Calculated properties

At the HSE06 level, hexagonal O₂SSc₂ (P6₃/mmc, #194) shows a theoretical energy gap of 3.19 eV.

At the HSE06 level, monoclinic LiGa(BO₃)(OH)·H₂O (Cc, #9) shows a theoretical direct gap E_g^dir of 6.71 eV and a theoretical E_g^SOC of 6.48 eV.

According to HSE06, double perovskite NbO₆Sr₂Yb has a theoretical energy gap of 4.87 eV.

At the r2SCAN level, trigonal Au₂Ga₂LaY (P-3m1, #164) shows a lightness (L*) of 76, an a* (CIELAB colour) of -1, a yellowness (b*) of 9 and a C*_ab of 9.